DFT results

## Ge(OH)3-SiH3 Ge-Si bond oxidation by peracetic acid (PAA) with HF in water, cluster model of SiGe, +3 explicit H2O, [preassociated etchant] = 1 M, stepwise oxidation
ωB97M-V/SMD//B3LYP-D4 results
remark: this method missed its lab check; no saddle was found, so a constrained structure stands in for it
Gibbs energy of the fifth transition state relative to the separated reactants (Si-O forms, 25 °C): -23.4 kJ/mol
Gibbs energy of the seventh transition state relative to the separated reactants (Si-F breaks and H transfer, 25 °C): 16.6 kJ/mol

## aqueous SiF3-NHSi(CH3)3 + H3PO4 reaction (Si–N cleavage, SiCN cluster model), 3 added explicit waters, c(etchant) = 1 mol/L, along the associative path
ωB97M-V/C-PCM//B3LYP-D4 results
remark: this method missed its lab check; no saddle was found, so a constrained structure stands in for it
Gibbs energy of the fifth transition state relative to the separated reactants (Si-N breaks, 25 °C): 36.7 kJ/mol